Simulation summary

| Compound | Symmetry | System | Method | Result |
|---|---|---|---|---|
| ZrSnO4 | P2/c | temperature: 300 | Boltzmann equation in r2SCAN | mean κ_lat at T = 300 K obtained by solving the phonon Boltzmann equation with r2SCAN force constants 12.58 W/m·K; lattice contribution to the thermal conductivity along the least conducting axis at 300 K, calculated by solving the BTE with the r²SCAN functional 10.33 W/m·K; lattice thermal conductivity anisotropy ratio κ_max/κ_min at 300 K (BTE, r2SCAN) 1.40; mean phonon Γ/ω (r2SCAN, 300 K) 1.3 %; ratio of coherence conductivity κ_c to total lattice thermal conductivity κ_L at 300 K (BTE with the r2SCAN functional) 3.00 % |
| Al1 N1 O1 Zn1 | Pmn2₁ | temperature: 300 | Boltzmann equation in r2SCAN | mean κ_lat at T = 300 K obtained by solving the phonon Boltzmann equation with r2SCAN force constants 35.39 W/m·K; minimum over directions of the r2SCAN lattice thermal conductivity (LTC) at 300 K 26.7 W/m·K; lattice thermal conductivity anisotropy ratio κ_max/κ_min at 300 K (BTE, r2SCAN) 1.62; mean relative spectral width of the phonon modes at 300 K from Boltzmann transport theory at the r²SCAN level 0.72 %; ratio of coherence conductivity κ_c to total lattice thermal conductivity κ_L at 300 K (BTE with the r2SCAN functional) 0.38 % |
| Ge1 Sc1 Te4 | P-1 | temperature: 300 | Boltzmann equation in r2SCAN+D4 | mean κ_lat at T = 300 K obtained by solving the phonon Boltzmann equation with r2SCAN force constants 0.93 W/m·K; minimum over directions of the lattice thermal conductivity (LTC) at 300 K using r²SCAN with a dispersion correction 0.467 W/m·K; lattice thermal conductivity anisotropy ratio κ_max/κ_min at 300 K (BTE, r2SCAN) 3.01; average frequency-normalised phonon broadening at 300 K from r2SCAN including dispersion interactions 2.4 %; ratio of coherence conductivity κ_c to total lattice thermal conductivity κ_L at 300 K (BTE with the r2SCAN functional) 8.28 % |
| AgCd2AlS4 | Pmn21 | temperature: 300 | Boltzmann equation in r2SCAN+rVV10 | mean κ_lat at T = 300 K obtained by solving the phonon Boltzmann equation with r2SCAN force constants 1.62 W/m·K; lattice contribution to the thermal conductivity along the least conducting axis at 300 K, calculated by solving the BTE with the r²SCAN functional 1.48 W/m·K; lattice thermal conductivity anisotropy ratio κ_max/κ_min at 300 K (BTE, r2SCAN) 1.20; mean relative spectral width of the phonon modes at 300 K from Boltzmann transport theory at the r²SCAN level 2.67 %; ratio of coherence conductivity κ_c to total lattice thermal conductivity κ_L at 300 K (BTE with the r2SCAN functional) 6.77 % |